Simulation summary

Ni2Ag3 (I4/mmm, No. 139) by EAM (force field) -> bulk modulus 108 GPa
YIn3AlN5 (R3m, No. 160) by SevenNet-0 (machine-learned potential) -> bulk modulus 118 GPa
C14H8Se2 (P2_1/c, No. 14) by HSE06+D3(BJ) -> bulk modulus 11 GPa
Pd15AgSn4 (P4/mmm, No. 123) by GGA-PBEsol -> bulk modulus 178 GPa
Li2CdSiSe3Te (Cm, No. 8), at p = 0.5 GPa by GGA-PBEsol -> bulk modulus 38 GPa
Li2TaO3 (C2/m, No. 12), C2/m ordering by SevenNet-l3i5 (machine-learned potential) -> bulk modulus 77 GPa
Mg3In2O6 (R3m, No. 160) by r²SCAN -> bulk modulus 136 GPa
MgZn3SeTe3 (R3m), on the lattice of MgCd3SeTe3 by GGA-PBEsol -> bulk modulus 22 GPa